Relaxed structures from a DFT study of these cases:
- an As vacancy with added F near the interface of Al2O3 on Ga-terminated GaAs(001)
- an As vacancy near the interface of Al2O3 on Ga-terminated GaAs(001)

They can include metastable forms and reference structures, such as a clean host or a free molecule. Learned potentials proposed many of the starting structures, and made any amorphous part.

A periodic cell (Al56As47FGa56H2O95, charge -1, net moment 1 μB), relaxed in r2SCAN:
257
Lattice="11.3358 0 0 0 11.3358 0 -0.0466 0.1965 31.2178" pbc="T T T"
Ga 8.658 8.704 0.152
Ga 2.583 8.823 0.229
Ga 8.163 2.75 0.253
O 1.718 4.077 0.255
Ga 5.796 5.494 0.31
Ga 0.133 11.252 0.308
Ga 5.27 0.473 0.489
Ga 2.855 2.901 0.988
As 9.816 4.292 1.369
As 1.263 7.151 1.46
As 7.063 7.257 1.469
As 4.108 10.052 1.699
As 9.895 10.053 1.728
As 1.335 1.322 1.911
As 6.97 1.458 1.866
As 4.37 4.437 1.943
Ga 8.456 5.731 2.905
Ga 11.213 2.954 2.978
Ga 2.689 5.832 3.022
Ga 11.292 8.523 3.039
Ga 5.609 8.588 2.988
Ga 8.447 0.032 3.184
Ga 5.697 2.955 3.321
Ga 2.782 11.331 3.29
As 1.326 4.33 4.429
As 9.847 7.11 4.429
As 4.162 7.207 4.442
As 9.845 1.544 4.491
As 7.002 9.935 4.508
As 4.202 1.49 4.599
As 7.133 4.418 4.555
As 1.319 9.904 4.571
Ga 11.252 0.076 5.901
Ga 2.73 2.922 5.923
Ga 11.262 5.723 5.883
Ga 5.581 5.779 5.882
Ga 8.441 8.517 5.899
Ga 5.622 0.042 5.96
Ga 8.47 2.927 5.958
Ga 2.781 8.546 5.958
As 1.333 1.472 7.334
As 7.041 1.482 7.33
As 4.182 4.336 7.303
As 1.35 7.118 7.324
As 6.997 7.15 7.335
As 9.852 9.971 7.307
As 9.879 4.323 7.353
As 4.188 9.97 7.354
Ga 8.457 0.059 8.743
Ga 5.585 2.883 8.723
Ga 8.412 5.713 8.742
Ga 11.285 8.56 8.741
Ga 11.262 2.886 8.768
Ga 2.767 5.724 8.752
Ga 5.599 8.564 8.781
Ga 2.753 11.373 8.755
As 4.178 1.454 10.136
As 1.354 4.298 10.145
As 7.001 4.278 10.147
As 9.843 7.136 10.121
As 7.041 9.99 10.147
As 9.852 1.467 10.187
As 4.161 7.148 10.18
As 1.366 9.949 10.197
Ga 2.737 2.846 11.543
Ga 11.262 5.726 11.54
Ga 8.447 8.552 11.55
Ga 8.407 2.874 11.611
Ga 5.572 5.692 11.552
Ga 5.627 11.4 11.561
Ga 11.279 11.385 11.603
Ga 2.771 8.532 11.685
As 4.103 4.278 12.927
As 7.018 7.112 12.897
As 1.361 1.465 13.018
As 6.977 1.463 13.041
As 9.888 4.289 12.962
As 1.278 7.085 13.04
As 9.862 9.946 12.984
As 4.286 9.982 13.023
Ga 8.527 5.791 14.316
Ga 2.872 0.095 14.398
Ga 5.501 2.932 14.381
Ga 2.565 5.483 14.418
Ga 5.643 8.466 14.428
Ga 8.356 11.25 14.424
Ga 11.27 2.9 14.457
Ga 11.255 8.572 14.487
As 6.994 4.423 15.601
As 4.043 6.965 15.589
As 9.814 1.385 15.773
As 1.583 9.928 15.757
As 4.089 1.619 15.938
As 9.56 7.394 15.891
As 1.068 4.381 16.013
Ga 7.189 8.56 16.352
Ga 8.192 2.818 16.892
Ga 5.617 5.855 17.029
Ga 0.17 11.441 16.991
Ga 2.857 8.237 17.25
Ga 5.677 0.448 17.346
F 6.883 10.291 17.321
Ga 2.2 2.789 17.552
O 6.51 7.424 17.723
Ga 10.951 6.535 17.768
O 6.891 1.784 17.92
O 1.156 7.72 17.91
H 4.963 4.961 18.131
O 1.198 1.281 18.16
O 8.608 3.644 18.469
O 11.082 10.453 18.49
O 4.162 8.452 18.596
O 4.597 11.204 18.736
O 11.151 5.052 18.869
O 2.735 3.796 19.083
O 10.251 7.695 19.113
Al 0.428 8.895 19.073
Al 5.942 7.81 19.436
O 1.997 10.023 19.398
Al 7.436 2.46 19.535
Al 0.965 0.139 19.598
Al 9.889 3.92 19.706
Al 3.677 9.69 19.79
Al 1.224 4.78 20.023
Al 4.324 3.755 20.099
O 6.243 3.813 20.065
O 7.53 7.025 20.105
Al 5.183 0.585 20.187
O 6.892 0.703 20.327
O 0.219 3.179 20.329
O 5.214 6.35 20.303
O 1.922 6.518 20.325
O 8.979 2.4 20.436
Al 9.11 7.641 20.461
O 6.096 9.34 20.466
O 4.356 2.072 20.727
Al 6.987 5.425 20.699
O 8.964 5.025 20.845
O 10.849 11.394 20.805
O 0.292 8.781 20.877
O 1.803 0.999 21.01
Al 3.584 6.644 20.998
O 8.85 9.351 20.985
O 3.74 8.438 21.165
Al 7.411 10.448 21.183
O 4.157 10.911 21.247
O 3.427 4.706 21.294
Al 9.687 1.207 21.396
Al 0.634 7.101 21.486
O 0.308 5.283 21.644
Al 10.447 9.868 21.626
Al 0.855 2.318 21.688
Al 3.326 1.136 21.856
O 9.988 7.184 22.052
O 8.59 0.201 22.236
Al 4.993 9.302 22.186
Al 9.956 5.307 22.365
O 6.738 5.296 22.48
O 10.745 1.915 22.651
O 2.167 2.835 22.796
O 6.484 10.342 22.824
O 3.581 6.541 22.932
Al 3.07 4.534 23.031
O 6.022 7.913 23.031
O 1.09 7.634 23.13
O 6.684 2.153 23.231
O 9.004 3.907 23.299
Al 5.411 6.229 23.343
Al 7.21 3.864 23.445
O 10.737 9.727 23.389
O 3.988 0.886 23.482
O 3.725 9.419 23.625
Al 7.648 0.372 23.74
O 4.691 4.359 23.678
Al 10.673 7.64 23.839
Al 2.702 7.906 23.805
Al 9.825 2.532 24.026
O 10.617 5.842 24.022
Al 7.114 8.912 24.073
O 1.502 0.744 24.253
Al 5.346 1.692 24.259
Al 0.388 10.731 24.492
Al 3.089 10.911 24.483
Al 1.555 2.634 24.6
O 2.073 4.491 24.556
O 8.222 10.232 24.591
O 8.788 7.85 24.673
O 8.756 1.431 24.83
O 11.172 3.132 24.969
O 6.863 4.255 25.13
O 5.318 6.314 25.1
O 1.756 9.767 25.079
O 6.41 0.541 25.193
Al 10.898 4.851 25.398
Al 5.055 4.48 25.454
O 2.379 7.229 25.508
Al 9.492 9.428 25.475
O 4.73 2.671 25.564
O 11.026 8.178 25.602
O 6.11 8.989 25.625
O 10.604 10.827 25.833
Al 2.275 5.5 26.019
O 3.985 11.418 25.964
Al 1.346 8.493 26.241
O 9.423 5.158 26.342
Al 7.791 1.187 26.401
O 2.045 2.337 26.366
Al 5.879 7.37 26.354
Al 5.65 10.559 26.365
Al 8.998 7.149 26.487
Al 3.717 1.757 26.612
Al 7.642 4.609 26.685
O 3.769 4.89 26.671
O 0.654 5.272 26.739
O 7.375 6.544 26.813
O 7.94 2.816 27.033
O 8.897 8.954 27.088
O 6.685 0.192 27.601
O 4.636 7.259 27.599
Al 10.541 11.114 27.559
O 9.079 0.714 27.804
Al 0.876 2.323 27.76
O 6.074 4.563 27.763
O 2.096 9.03 27.778
O 4.845 9.86 27.853
O 0.711 0.58 28.016
O 10.691 3.184 27.985
O 9.96 6.947 27.998
Al 10.416 5.204 28.093
O 4.357 1.706 28.233
Al 4.524 5.564 28.268
Al 9.031 2.673 28.422
Al 3.761 8.561 28.396
O 11.014 9.731 28.521
O 8.653 4.534 28.756
Al 9.663 8.575 28.757
Al 4.837 11.339 28.769
Al 1.429 10.373 28.915
O 1.869 2.857 29.116
O 3.072 5.386 29.163
Al 7.701 11.477 29.204
Al 6.971 4.871 29.268
O 3.028 11.307 29.292
Al 3.138 1.734 29.539
O 0.12 5.369 29.575
O 5.713 6.05 29.719
O 8.425 9.858 29.705
Al 1.727 4.589 29.8
O 8.296 1.864 29.872
O 3.547 8.486 30.079
O 6.019 11.467 30.079
H 10.781 0.958 30.391
O 9.787 7.74 30.464
O 1.186 10.147 30.701
O 6.894 4.213 30.898
O 3.941 1.974 31.064
Ga 10.859 6.273 31.129

A periodic cell (Al56As47FGa56H2O95, charge -1, net moment 1 μB), relaxed in r2SCAN:
257
Lattice="11.3358 0 0 0 11.3358 0 -0.0466 0.1965 31.2178" pbc="T T T"
O 1.727 4.103 0.245
Ga 8.65 8.711 0.158
Ga 2.563 8.836 0.224
Ga 8.153 2.749 0.263
Ga 5.782 5.514 0.333
Ga 0.115 11.268 0.312
Ga 5.255 0.481 0.474
Ga 2.853 2.913 0.973
As 9.802 4.303 1.382
As 1.249 7.168 1.47
As 7.051 7.279 1.486
As 4.089 10.069 1.695
As 9.876 10.072 1.737
As 1.323 1.347 1.907
As 6.945 1.466 1.871
As 4.351 4.451 1.957
Ga 8.444 5.748 2.921
Ga 11.204 2.975 2.992
Ga 2.675 5.852 3.041
Ga 5.591 8.617 3.002
Ga 11.278 8.545 3.052
Ga 8.425 0.051 3.202
Ga 2.766 0.02 3.292
Ga 5.682 2.972 3.333
As 9.83 7.135 4.445
As 9.824 1.573 4.503
As 1.304 4.36 4.451
As 4.144 7.24 4.458
As 6.969 9.967 4.535
As 4.178 1.516 4.612
As 7.115 4.442 4.567
As 1.303 9.935 4.581
Ga 11.231 0.106 5.914
Ga 2.71 2.953 5.944
Ga 5.571 5.814 5.896
Ga 11.243 5.756 5.915
Ga 8.418 8.544 5.915
Ga 5.587 0.082 5.997
Ga 8.454 2.961 5.98
Ga 2.763 8.584 5.979
As 4.165 4.378 7.313
As 9.823 10.006 7.315
As 1.3 1.511 7.353
As 7.019 1.525 7.357
As 9.853 4.362 7.388
As 1.329 7.166 7.353
As 6.981 7.183 7.362
As 4.145 10.016 7.399
Ga 5.567 2.943 8.747
Ga 2.692 0.085 8.809
Ga 8.432 0.09 8.763
Ga 11.232 2.915 8.803
Ga 2.76 5.77 8.767
Ga 8.396 5.76 8.793
Ga 5.587 8.614 8.802
Ga 11.252 8.611 8.765
As 4.157 1.509 10.145
As 1.344 4.341 10.149
As 9.814 1.49 10.222
As 6.98 4.328 10.199
As 4.144 7.21 10.197
As 9.831 7.197 10.17
As 7.034 10.025 10.18
As 1.255 10.026 10.264
Ga 5.61 0.125 11.563
Ga 2.715 2.892 11.554
Ga 8.366 2.874 11.649
Ga 5.569 5.787 11.594
Ga 11.271 5.769 11.554
Ga 8.466 8.633 11.629
Ga 2.724 8.607 11.659
Ga 11.138 0.084 11.762
As 9.887 4.311 12.935
As 4.09 4.352 12.912
As 1.338 1.528 13.049
As 1.267 7.176 13.046
As 7.029 7.208 12.97
As 4.221 10.057 12.972
As 6.938 1.479 13.092
As 9.643 10.059 13.244
Ga 8.523 5.786 14.277
Ga 2.89 0.183 14.409
Ga 5.458 2.978 14.36
Ga 2.668 5.649 14.39
Ga 5.708 8.718 14.44
Ga 11.235 2.943 14.472
Ga 11.253 8.671 14.502
Ga 7.875 11.266 14.898
As 7.07 4.371 15.554
As 4.261 7.024 15.587
As 9.854 1.37 15.779
As 1.649 9.946 15.758
As 9.824 7.143 15.857
As 4.145 1.649 15.96
As 1.271 4.358 15.974
Ga 8.334 2.859 16.898
Ga 0.257 0.149 16.993
Ga 6.052 0.362 16.999
Ga 5.757 5.751 17.021
Ga 2.968 8.2 17.19
Ga 0.104 6.103 17.424
Ga 2.39 2.768 17.551
Ga 8.392 7.919 17.647
F 7.857 9.647 17.795
O 7.03 1.798 17.878
O 6.691 7.117 17.947
O 1.222 7.647 17.869
H 5.016 4.757 17.991
O 1.322 1.284 18.179
O 4.924 11.104 18.442
O 8.744 3.706 18.466
O 11.247 10.422 18.479
O 4.264 8.341 18.557
O 11.305 5.056 18.943
O 2.833 3.909 18.974
O 9.63 7.584 18.969
Al 0.707 8.921 19
O 2.167 9.996 19.409
Al 7.566 2.43 19.496
Al 5.859 7.588 19.516
Al 1.082 0.129 19.601
Al 10.052 3.883 19.695
Al 3.924 9.671 19.691
Al 5.276 0.703 19.852
Al 4.416 4.038 20.024
O 6.42 3.785 20.076
Al 1.412 4.723 20.117
O 4.921 6.044 20.178
O 6.953 0.709 20.265
O 9.132 2.328 20.346
O 1.869 6.579 20.304
O 0.346 3.145 20.371
O 7.353 6.895 20.435
O 6.094 9.237 20.436
O 4.413 2.166 20.485
Al 8.952 7.607 20.572
O 0.144 8.625 20.663
Al 7.267 5.187 20.819
O 10.927 11.332 20.802
O 9.079 4.912 20.899
O 1.889 0.969 21.034
Al 3.473 6.663 21.01
O 4.308 10.982 20.975
O 3.834 8.413 21.093
O 8.796 9.323 21.06
Al 7.374 10.453 21.132
O 3.118 4.622 21.259
Al 9.743 1.145 21.382
Al 0.574 7.042 21.456
Al 10.448 9.795 21.543
Al 3.515 1.115 21.643
Al 0.913 2.254 21.742
O 0.36 5.245 21.716
O 9.968 7.125 22.06
O 8.572 0.218 22.206
Al 5.062 9.226 22.151
Al 10.029 5.243 22.426
O 6.758 5.192 22.53
O 10.764 1.853 22.664
O 6.482 10.303 22.792
O 2.095 2.855 22.894
O 3.535 6.556 22.891
Al 2.933 4.529 23.035
O 6.033 7.85 23.017
O 1.064 7.655 23.065
O 6.677 2.117 23.234
O 4.004 0.853 23.329
Al 5.38 6.17 23.307
O 10.754 9.701 23.307
O 9.028 3.862 23.35
Al 7.24 3.793 23.511
O 3.731 9.42 23.518
O 4.598 4.387 23.604
Al 7.65 0.344 23.719
Al 10.667 7.628 23.832
Al 2.662 7.936 23.789
Al 9.844 2.467 24.041
O 10.632 5.833 24.061
Al 7.125 8.87 24.051
Al 5.315 1.626 24.217
O 1.505 0.713 24.268
Al 0.384 10.692 24.441
Al 3.079 10.914 24.367
Al 1.534 2.623 24.634
O 2.014 4.513 24.61
O 8.228 10.199 24.56
O 8.778 7.82 24.671
O 8.743 1.395 24.835
O 11.151 3.097 25.012
O 1.774 9.699 24.965
O 5.277 6.286 25.065
O 6.399 0.509 25.173
O 6.789 4.204 25.156
Al 4.974 4.456 25.381
Al 10.886 4.823 25.432
O 4.637 2.645 25.463
O 2.358 7.22 25.495
Al 9.478 9.4 25.481
O 11.022 8.191 25.576
O 6.094 8.962 25.59
O 10.616 10.795 25.806
O 3.974 11.405 25.862
Al 2.251 5.505 26.061
Al 1.34 8.5 26.209
O 9.386 5.137 26.347
Al 5.838 7.343 26.316
Al 5.629 10.536 26.327
Al 7.773 1.164 26.399
O 2.02 2.319 26.383
Al 8.953 7.115 26.49
Al 3.687 1.722 26.567
Al 7.587 4.581 26.702
O 3.764 4.869 26.664
O 0.624 5.267 26.782
O 7.327 6.516 26.792
O 7.919 2.794 27.036
O 8.87 8.933 27.081
Al 10.53 11.1 27.537
O 4.615 7.249 27.582
O 6.663 11.503 27.585
O 2.075 9.048 27.741
O 9.06 0.69 27.793
Al 0.854 2.317 27.774
O 6.06 4.538 27.814
O 4.802 9.86 27.808
O 0.687 0.572 28.018
O 10.667 3.174 28.002
O 9.917 6.934 27.999
Al 10.388 5.196 28.11
O 4.343 1.684 28.181
Al 4.517 5.553 28.266
Al 9.006 2.668 28.429
Al 3.732 8.555 28.369
O 10.995 9.718 28.507
Al 4.827 11.326 28.745
O 8.633 4.523 28.773
Al 9.642 8.568 28.756
Al 1.412 10.374 28.91
O 1.86 2.86 29.115
O 3.034 5.409 29.119
Al 7.685 11.465 29.196
Al 6.957 4.875 29.302
O 3.017 11.311 29.278
Al 3.139 1.739 29.511
O 0.094 5.371 29.588
O 5.689 6.055 29.738
O 8.407 9.849 29.7
Al 1.71 4.6 29.788
O 8.272 1.854 29.872
O 3.502 8.505 30.05
O 5.999 11.46 30.064
H 10.758 0.97 30.394
O 9.775 7.743 30.468
O 1.164 10.162 30.696
O 6.887 4.229 30.932
O 3.94 1.992 31.036
Ga 10.846 6.278 31.143

A periodic cell (Al56As47FGa56H2O95, charge -2), relaxed in r2SCAN:
257
Lattice="11.3358 0 0 0 11.3358 0 -0.0466 0.1965 31.2178" pbc="T T T"
O 1.725 4.06 0.25
Ga 8.667 8.693 0.153
Ga 2.592 8.809 0.23
Ga 8.171 2.739 0.256
Ga 5.805 5.481 0.313
Ga 0.141 11.236 0.313
Ga 5.278 0.46 0.491
Ga 2.862 2.887 0.992
As 9.825 4.278 1.37
As 1.274 7.136 1.462
As 7.073 7.241 1.471
As 4.118 10.036 1.7
As 9.905 10.036 1.732
As 1.343 1.306 1.914
As 6.98 1.443 1.867
As 4.379 4.421 1.946
Ga 8.465 5.712 2.915
Ga 11.22 2.935 2.988
Ga 2.699 5.815 3.034
Ga 11.302 8.504 3.049
Ga 5.618 8.571 2.996
Ga 8.455 11.35 3.193
Ga 5.704 2.936 3.329
Ga 2.791 11.314 3.297
As 1.335 4.309 4.435
As 9.857 7.089 4.435
As 4.172 7.189 4.449
As 9.854 1.524 4.498
As 7.012 9.914 4.513
As 4.211 1.469 4.605
As 7.142 4.398 4.561
As 1.331 9.884 4.577
Ga 11.261 0.052 5.917
Ga 2.737 2.898 5.939
Ga 11.27 5.699 5.899
Ga 5.591 5.759 5.898
Ga 8.449 8.493 5.914
Ga 8.477 2.904 5.973
Ga 2.792 8.526 5.973
Ga 5.631 11.356 5.974
As 1.343 1.447 7.347
As 7.051 1.456 7.341
As 4.192 4.31 7.312
As 1.359 7.095 7.333
As 7.008 7.125 7.35
As 9.859 9.947 7.316
As 9.888 4.298 7.364
As 4.201 9.946 7.366
Ga 5.595 2.855 8.743
Ga 11.263 2.853 8.79
Ga 2.777 5.698 8.767
Ga 8.417 5.679 8.77
Ga 5.615 8.544 8.805
Ga 11.292 8.534 8.758
Ga 2.763 11.344 8.778
Ga 8.464 11.367 8.768
As 9.848 7.113 10.133
As 4.196 1.421 10.153
As 9.856 1.435 10.208
As 7.015 4.232 10.17
As 1.364 4.269 10.152
As 4.174 7.121 10.188
As 1.367 9.925 10.209
As 7.053 9.966 10.174
Ga 2.747 2.813 11.556
Ga 5.587 5.662 11.563
Ga 11.264 5.693 11.551
Ga 8.482 8.544 11.591
Ga 11.264 11.336 11.641
Ga 5.658 11.393 11.613
Ga 8.385 2.797 11.67
Ga 2.776 8.506 11.693
As 4.118 4.244 12.933
As 7.023 7.09 12.902
As 1.365 1.439 13.023
As 9.891 4.252 12.96
As 1.291 7.05 13.04
As 4.29 9.947 13.029
As 9.834 9.96 13.045
As 7.038 1.355 13.143
Ga 8.536 5.761 14.316
Ga 5.538 2.885 14.364
Ga 2.564 5.436 14.418
Ga 2.877 11.402 14.403
Ga 11.261 2.863 14.474
Ga 5.605 8.399 14.452
Ga 11.257 8.552 14.466
Ga 8.214 10.947 14.76
As 7.007 4.396 15.603
As 4.024 6.907 15.602
As 9.812 1.339 15.741
As 1.579 9.911 15.763
As 4.1 1.602 15.936
As 9.564 7.379 15.874
As 1.07 4.355 16.009
Ga 7.205 8.678 16.281
Ga 8.228 2.787 16.881
Ga 0.166 0.117 16.988
Ga 5.67 5.876 17.023
Ga 2.863 8.224 17.237
Ga 5.679 0.428 17.353
Ga 2.219 2.773 17.54
F 6.784 10.22 17.506
Ga 10.952 6.536 17.747
O 6.54 7.455 17.69
O 6.898 1.771 17.924
O 1.166 7.71 17.918
H 5.022 4.985 18.144
O 1.218 1.276 18.169
O 8.612 3.635 18.466
O 11.092 10.454 18.495
O 4.17 8.45 18.595
O 4.566 11.219 18.753
O 11.149 5.057 18.866
O 2.737 3.795 19.085
O 10.264 7.694 19.113
Al 0.437 8.893 19.067
Al 5.959 7.826 19.393
O 2.002 10.017 19.408
Al 7.444 2.47 19.52
Al 0.975 0.135 19.591
Al 9.889 3.924 19.698
Al 3.687 9.698 19.777
Al 1.225 4.777 20.002
Al 4.333 3.755 20.086
O 6.249 3.816 20.066
O 7.541 7.032 20.092
Al 5.189 0.59 20.189
O 6.897 0.701 20.335
O 0.219 3.18 20.325
O 5.234 6.372 20.298
O 1.936 6.509 20.324
O 8.977 2.407 20.445
Al 9.12 7.642 20.45
O 6.097 9.339 20.473
O 4.364 2.077 20.734
Al 6.978 5.441 20.686
O 8.969 5.031 20.842
O 10.858 11.397 20.807
O 0.299 8.78 20.878
O 1.81 0.996 21.016
Al 3.602 6.649 20.983
O 8.856 9.352 20.984
O 3.736 8.443 21.168
Al 7.416 10.448 21.175
O 3.465 4.714 21.294
O 4.17 10.914 21.262
Al 9.692 1.209 21.39
Al 0.647 7.1 21.476
O 0.316 5.285 21.639
Al 10.454 9.868 21.619
Al 0.861 2.319 21.679
Al 3.335 1.134 21.854
O 9.993 7.187 22.053
O 8.601 0.201 22.237
Al 5.001 9.305 22.172
Al 9.963 5.312 22.355
O 6.741 5.301 22.474
O 10.752 1.917 22.649
O 2.168 2.845 22.791
O 6.496 10.343 22.828
O 3.593 6.54 22.932
Al 3.082 4.537 23.021
O 6.027 7.916 23.033
O 1.1 7.634 23.125
O 6.693 2.156 23.23
O 9.011 3.912 23.298
Al 5.419 6.233 23.337
Al 7.217 3.869 23.435
O 10.742 9.726 23.388
O 3.989 0.899 23.488
O 3.734 9.423 23.628
Al 7.654 0.374 23.735
O 4.698 4.351 23.683
Al 10.682 7.641 23.828
Al 2.715 7.907 23.791
Al 9.831 2.535 24.02
O 10.625 5.844 24.019
Al 7.117 8.921 24.067
O 1.507 0.748 24.25
Al 5.353 1.703 24.256
Al 0.393 10.735 24.485
Al 3.095 10.914 24.48
Al 1.562 2.638 24.59
O 2.083 4.494 24.552
O 8.227 10.237 24.599
O 8.795 7.853 24.672
O 8.764 1.434 24.828
O 11.179 3.133 24.966
O 6.873 4.256 25.126
O 5.329 6.313 25.098
O 1.76 9.775 25.079
O 6.415 0.545 25.19
Al 10.908 4.853 25.392
Al 5.065 4.481 25.453
O 2.39 7.233 25.501
Al 9.501 9.427 25.469
O 4.746 2.672 25.574
O 11.034 8.176 25.597
O 6.117 8.99 25.624
O 10.612 10.826 25.83
Al 2.285 5.503 26.011
O 3.99 11.417 25.966
Al 1.355 8.494 26.231
O 9.434 5.155 26.34
Al 5.89 7.369 26.349
Al 7.798 1.185 26.394
O 2.054 2.338 26.36
Al 5.656 10.561 26.36
Al 9.01 7.15 26.481
Al 3.725 1.757 26.61
Al 7.652 4.607 26.68
O 3.777 4.893 26.669
O 0.664 5.272 26.735
O 7.386 6.545 26.81
O 7.948 2.813 27.032
O 8.91 8.955 27.086
O 6.693 0.19 27.598
O 4.648 7.257 27.598
Al 10.548 11.108 27.555
O 9.087 0.71 27.802
Al 0.885 2.318 27.753
O 6.084 4.562 27.759
O 2.103 9.027 27.772
O 4.852 9.859 27.85
O 0.718 0.575 28.012
O 10.699 3.179 27.982
O 9.969 6.944 27.994
Al 10.426 5.201 28.088
O 4.364 1.703 28.232
Al 4.533 5.562 28.267
Al 9.039 2.669 28.42
Al 3.768 8.559 28.391
O 11.023 9.727 28.52
O 8.663 4.531 28.755
Al 9.672 8.571 28.756
Al 4.846 11.336 28.767
Al 1.437 10.367 28.913
O 1.877 2.85 29.11
O 3.084 5.377 29.165
Al 7.71 11.471 29.202
Al 6.98 4.864 29.267
O 3.035 11.302 29.287
Al 3.145 1.728 29.539
O 0.13 5.363 29.572
O 5.722 6.041 29.72
O 8.433 9.851 29.703
Al 1.736 4.58 29.798
O 8.304 1.858 29.868
O 3.551 8.478 30.072
O 6.027 11.461 30.077
H 10.787 0.938 30.392
O 9.796 7.732 30.461
O 1.196 10.135 30.698
O 6.9 4.199 30.893
O 3.948 1.962 31.063
Ga 10.868 6.263 31.131
